Task: estimate the r2SCAN on HSE06 geometries result for a vanadium-for-Si substitution neighboring a C interstitial in 4H-silicon carbide (space group P6_3mc, #186) (4H polytype, charge +2, spin 1/2, on the quasi-cubic site of Si, about Cs symmetry, nucleus: Si with 4 C at 1.87 to 1.90 Å, 4.09 Å from the atom with the most spin, mean of 2 alike).
Answer: N↑ − N↓ in the atom's Voronoi cell 0.013 electrons

Task: estimate the r2SCAN on HSE06 geometries result for Mg on Hf's site next to Si on Hf's site in HfO2 (space group Pca21) (charge -1, spin 1/2, about C1 symmetry, nucleus: Si with 6 O at 1.75 to 1.89 Å, part of the defect, 1.75 Å from the atom with the most spin) (remark: this charge is never the stable one; the electron may be partly the host's own).
Answer: N↑ − N↓ in the atom's Voronoi cell -0.013 electrons